F2Fe2OS2Sr2 (space group I4/mmm), no spin; LAK (remark: doubtful: it includes the strain energy of another functional's geometry); energy relative to the ferromagnetically initialized state: 1637 meV per Fe atom